| Compound | Case | Method | Remark | Result |
|---|---|---|---|---|
| Ag at the (21-31) twin boundary in hcp Ru | replacing the most tightly squeezed ruthenium atom, one solute atom for every 0.93 nm² | r2SCAN | this method missed its lab check | E_seg relative to a substitutional site in bulk Ru (negative if bound) -0.15 eV |
| Al at the coincidence interface of Ru(0001) with N-terminated WC-type TaN(0001) | substituting for Ru 1.0 Å from the interface plane, one solute atom per 1.01 nm², matched at 16:13 surface cells, rotated by 13.9°, TaN strained by 2.2% and 2.2% | r2SCAN | not checked against measurements; an idealized interface, with no sites tried inside the TaN | E_seg relative to a substitutional site in bulk Ru (negative if bound) -0.61 eV |
| Nb at the coincidence interface of Ru(0001) with O-terminated α-quartz SiO2(0001) | one solute atom per 0.82 nm², matched at 13:4 surface cells, rotated by 13.9°, SiO2 strained by -0.9% and -0.9% | PBEsol | not checked against measurements; an idealized interface, with no sites tried inside the SiO2; may depend strongly on the coverage | min E_seg vs. substitutional solute in bulk Ru (E_seg < 0: segregation favored) -2.32 eV |
| In at the Ru(0001)/TiN(111) coincidence interface with Ti-terminated TiN | solute at the most open of the Ru sites, 1.01 nm² of interface per solute, matching 16:13 surface unit cells, rotated 13.9°, TiN at 0.3% and 0.3% strain | r2SCAN | not checked against measurements; an idealized interface, with no sites tried inside the TiN | E_seg relative to a substitutional site in bulk Ru (negative if bound) -0.60 eV |